First-principles data

Q: What does PBEsol give for a 2D slab of monoclinic HfSSe in C2/m (2-layer-thick film)?
A: The calculated E_gap is 0.57 eV.

Task: estimate the SevenNet-0 (machine-learned potential) result for monoclinic magnesium metagermanate (MgGeO3) in C2/m.
Answer: G_H 63.66 GPa, E_VRH 160.9 GPa, Hill-averaged Poisson ratio 0.264, v_L (polycrystal) 6.822 km/s, polycrystalline transverse sound velocity 3.864 km/s and elastic Debye temperature θ_D 570.3 K
In the lab, MgGeO3 (ilmenite structure, R-3) shows a longitudinal speed of sound of 7.97 km/s (polycrystal) and a transverse speed of sound of 4.21 km/s (polycrystal).

Q: What does LDA give for tetragonal SnGeSb2 in I-42d?
A: The calculated E_gap is 0.00 eV.

Task: estimate the MACE-MPA-0 (machine-learned potential) result for a neutral Si-on-Ge antisite (next to 4 Ge) in Ge3Si in C2/m (under +1% of biaxial strain in the (11-20) plane, 32-atom cell, Si-rich).
Answer: defect formation enthalpy ΔH_f 0.04 eV